DFT results

Crystal & Symmetry & Theory & Theoretical bandgap energy [eV] \\
\hline
HfRh$_{2}$Cu & P4/mmm & HSE12 & 0.00 \\